DFT results

With HSE06-D3(BJ)//r²SCAN+rVV10, we obtain for the etch step (*O)3Si(OH) + HF(g) → (*O)3SiF + H2O(g) (HF replacing OH) on α-cristobalite SiO2(101) with 4.9 single silanols per nm² (1.63 nm² cell) (remark: r2SCAN+rVV10 missed its lab check on barriers) an energy barrier from the adsorbed state of 1.30 eV, an apparent activation barrier relative to the separated reactants of 0.64 eV and a reverse activation energy from the adsorbed products of 1.23 eV.
Calculations on the etch step (*Si)GeCl3 → *SiCl + GeCl2(g) (GeCl2 leaving; once the site has reacted with 2 Cl2; Ge in place of the reacting Si atom) on dimer-reconstructed Si(100)-(2×1) surface with each dimer atom capped by one Cl (1.18 nm² surface cell) with HSE06-D3(BJ)//r²SCAN+rVV10 (remark: r2SCAN+rVV10 missed its lab check on barriers; includes the strain of a crowded layer) yield an activation energy barrier, intermediate as reference of 0.22 eV, a reverse activation energy from the adsorbed products of 0.88 eV and an overall activation barrier including product desorption (maximum energy increase from any state to a subsequent one) of 0.48 eV.